First-principles data

At the LDA level, C6Si5Sn in P1, triclinic shows an energy of mixing ΔE_mix (reference states: SiC and SnC, both in space group Imm2) of 56.77 meV/atom.